Computed values

We ran r2SCAN on a cadmium-on-gallium substitution (CdGa) in Ga2La5 (space group C2/c) (1-in-8 replacement) (remark: doubtful: the cells may differ in a second way, such as a distortion that only some of them made, so their differences needn't come from the stated change) and found that its average DOS within approximately ±0.4 eV of the Fermi level is 1.075 states/eV per atom.
When a neutral vacancy on the barium sublattice (VBa) (8-fold site) in Zr2Ba3O6 (space group I4/mmm) (periodic cell with 33 atoms) is calculated with PBEsol (remark: doubtful: the average over energy may be far from the value at the Fermi level itself, and can even change the other way), the average DOS within approximately ±0.4 eV of the Fermi level is 0.188 states/eV per atom.
We ran PBEsol on a calcium-on-strontium substitution (CaSr) in PtMg11Sr (space group C2/m) (1-in-4 replacement) and found that its average DOS within approximately ±0.4 eV of the Fermi level is 0.496 states/eV per atom.
When a neutral arsenic antisite on the copper site (AsCu) in CuBaAs (space group P6_3/mmc) (periodic cell with 24 atoms) is calculated with HSE12s, the average DOS within approximately ±0.4 eV of the Fermi level is 0.108 states/eV per atom.